crystal & symmetry & method & strongest Raman line [cm-1] & strongest Raman line percent of area & strongest Raman line efficiency [×10⁻⁹ per cm per sr] & total Raman efficiency [×10⁻⁹ per cm per sr] & mean electronic permittivity \\
\hline
lanthanum diphosphide & Cc & r²SCAN & 377 & 7 & 2400 & 37000 & 13.54 \\